Q: What does GGA-PBEsol give for orthorhombic InSiSr2 [Amm2]?
A: The density of states within about 0.4 eV of the Fermi level is 0.456 states/eV per atom.